First-principles data

Task: estimate the r2SCAN+rVV10 result for the reaction [C4H9S]* + ZrCp(NMe2)3 → NMe2* + [C4H9S]Zr(C5H5)(NMe2)2 (ZrCp(NMe2)3 = (cyclopentadienyl)tris(dimethylamido)zirconium) at a full inhibitor layer of butanethiol (bound by BuSH → C4H9S* + ½ H2; 6.1 per nm²), less one molecule per cell, on clean W(110) surface (1.48 nm² surface unit cell) (remark: not checked against measurements; from a constrained structure, not a true saddle; the reference layer relaxed to a lower form).
Answer: ΔE‡ relative to the separated reactants 5.66 eV and activation barrier relative to the adsorbed state 6.30 eV

Task: estimate the rev-vdW-DF2//r2SCAN+rVV10 result for the reaction [C8H18O3P]* + Ru(tmm)(CO)3 → [C8H18O3P]Ru(tmm)(CO)2* + CO (Ru(tmm)(CO)3 = tricarbonyl(trimethylenemethane)ruthenium) at a full inhibitor layer of octylphosphonic acid (bound by OctPO3H2 + OH* → PC8H18O3* + H2O; 4.1 per nm²), less one molecule per cell, on amorphous SiO₂ with 4.1 OH/nm² (1.45 nm² surface unit cell) (remark: not checked against measurements; an unconfirmed saddle; one patch of a glass that a learned potential made; the reference layer relaxed to a lower form; the slab has a lower form).
Answer: ΔE‡ relative to the separated reactants 1.75 eV and activation barrier relative to the adsorbed state 2.27 eV